Within r²SCAN, CaAgVO4 in Pnma is found to have an electronic dielectric permittivity ε_el (r2SCAN meta-GGA) of 4.11.